PBE gives AgCu5Sn2 intermetallic (Amm2) (remark: doubtful: it includes the strain energy of another functional's geometry) an E_f of 0.1 eV atom⁻¹.